Computed values

Compound & Symmetry & Method & Mean Bader atomic volume of strontium [Å^3] & Mean Bader atomic volume of rhodium [Å^3] & Mean Bader atomic volume of copper [Å^3] & Mean Bader atomic volume of arsenic [Å^3] \\
\hline
Sr$_2$Rh$_3$CuAs$_4$ & P-4m2 & r²SCAN & 17.5 & 19.5 & 14.5 & 20.1 \\